Crystal & Space group & Method & Remark & Formation energy per atom [eV atom⁻¹] \\
\hline
ordered NaMg0.5Zn0.5Sb0.25As0.75 & Fmm2 & DFT-PBEsol & - & -0.3 \\
Ni4BiP3Te4 & P3m1 & r²SCAN+rVV10 & - & -0.1 \\
AuCu3O2 & P2 & hybrid DFT (HSE06) & - & -0.3 \\
ordered Hf2Nb2Al0.5In0.5 & Cmmm & DFT-PBEsol & - & -0.1 \\
SrScS2Cl & C2/m & DFT-PBEsol & - & -2.0 \\
La4RuIrAg2 & Pm & AM05 & doubtful: it includes the strain energy of another functional's geometry & -0.3 \\
V3IrGeSi3 & R3 & PET-OMat-S (machine-learned potential) & - & -0.4 \\
TiPt3 & I4/mmm & r²SCAN+D3(BJ) & - & -0.9 \\